HSE06 predicts that V_Ga-Ti_Ga in monoclinic gallia (charge +1, spin 1/2, on the Ga site with 4 O at a mean 1.84 Å and the Ga site with 4 O at a mean 1.84 Å, about C2 symmetry, nucleus: Ga with 6 O at 1.91 to 2.09 Å, 4.48 Å from the atom with the most spin, mean of 2 alike) (remark: the ground state is unsure; may be spin-contaminated; the isotropic part lacks core polarization) has a gallium-69 hyperfine parameter along the principal axis of weakest coupling of 32.7 MHz, a ⁶⁹Ga A-tensor eigenvalue of intermediate magnitude of 33.2 MHz and a largest-magnitude principal value of the ⁶⁹Ga hyperfine tensor of 33.3 MHz.
HSE06 predicts that S_N-Mn_Ga in GaN (gallium(III) nitride) (charge 0, spin 5/2, about Cs symmetry, nucleus: Ga with 4 N at 1.90 to 1.96 Å, 3.22 Å from the atom with the most spin, mean of 2 alike) (remark: the isotropic part lacks core polarization) has a gallium-69 hyperfine parameter along the principal axis of weakest coupling of 10.7 MHz, a ⁶⁹Ga A-tensor eigenvalue of intermediate magnitude of 11.4 MHz and a largest-magnitude principal value of the ⁶⁹Ga hyperfine tensor of 13.1 MHz.